Simulation summary

Calculations on Pb1 Se1 Sn1 Te1 in R3m (-3.6% equibiaxial strain in (0001), other strain components zero) with GGA-PBEsol (remark: without LO-TO splitting) yield a top optical phonon of 134 cm-1.
Calculations on Ba2 O6 Sn1 Ti1 in Fm-3m (+2.25% equibiaxial strain in (110), other strain components zero) with GGA-PBE (remark: without LO-TO splitting) yield a top optical phonon of 664 cm-1.
With PET-OMat-S+D3(BJ) (machine-learned potential), we obtain for ordered Cd0.5Hg0.5Te in P3m1 (biaxially strained by +1% in the (0001) plane) (remark: without LO-TO splitting) a top optical phonon of 142 cm-1.
Calculations on a sheet of Ga4TeSeS2 with GGA-PBE (remark: without LO-TO splitting) yield a top optical phonon of 319 cm-1.